crystal & symmetry & system & measured & functional & remark & net magnetization [μB/atom] \\
\hline
RbCuCoTe2 & I-4m2, #119 & - & - & MS-PBEl & - & 0.5 \\
SrV2O5 & Pmmn & - & - & LDA+U & - & 0.0 \\
Co2PtNi3 & P3m1, #156 & - & - & WC & - & 1.0 \\
Fe2Pt5Zn & I4/mmm, #139 & AFM, alternating (110) planes & - & HSE12 & - & 0.0 \\
Co2AgAl & P4/mmm, #123 & - & - & HSE06 & doubtful: it relaxed to a cell whose proportions differ from the given one's by over 8% & 0.9 \\
Mn4FeRu3Ni4In4 & P-43m, #215 & - & - & PBEsol & - & 1.0 \\
Zr5MnSb3 & P6_3/mcm, #193 & AFM, alternating (0001) planes & - & r2SCAN & - & 0.0 \\
Mg2MnSe3 & Imm2, #44 & - & - & MS2 & - & 0.8 \\
VSnS3Se & Ima2, #46 & (001) in-plane biaxial strain of -1% & - & PBEsol & - & 0.1 \\
Fe & Fm-3m, #225 & +1.5% [111] uniaxial strain, lateral dimensions fixed & unstrained Fe (bcc ferrite (α)): saturation moment per atom 2.22 μB & rMS-RPBEl & doubtful & 2.5 \\
Sc2FeZn4Ge2 & I4/mmm, #139 & AFM, alternating (101) planes & - & r2SCAN & - & 0.0 \\
SrNiO2 & Cmcm, #63 & with the lattice vectors of SrZnO2 & - & mBEEF & - & 0.5 \\
Ca2RuIrO6 & C2/m, #12 & - & - & HSE03 & doubtful & 0.1 \\
FePd2PtNi4 & Pmmm, #47 & - & - & PBEsol & doubtful: it relaxed to a cell whose proportions differ from the given one's by over 8% & 0.8 \\
CaInVF6 & P312, #149 & +2% strain applied along the [0001] axis & - & TASK & - & 0.2 \\
Ti5Ru3 & Im-3m & - & - & WC & - & 0.0 \\
MoAu5 & P2/m, #10 & (001) in-plane biaxial strain of +1.6% & - & HSE06 & - & 0.0 \\
Pt8Ni & I4/mmm & - & - & LDA & - & 0.2 \\
Mn5Au & P-62m, #189 & - & - & HSE06 & - & 3.6 \\
Heusler ScCo2Sn & - & - & saturation moment per atom 0.255 μB (at 4.2 or 5 K) & r2SCAN & - & 0.3 \\
Gd3SnN & Pm-3m & - & - & PBEsol & - & 4.2 \\
Ce2AgAuSn2 & P3m1, #156 & - & - & HSE06 & - & 0.3 \\
Co2Ni3Pt3Al4 & Pm & at 5 GPa & - & r2SCAN & - & 0.3 \\
YCu2O4 & I41/a & +3% biaxial strain in the (001) plane & - & r2SCAN & - & 0.1 \\